Computed values

According to r2SCAN+D3(BJ)-ATM, the (11-20) Cu7Ag2 surface [P-31m] (4.6 Å film) (remark: doubtful: it includes the strain energy of another functional's geometry) has a surface energy of 1.7 J/m².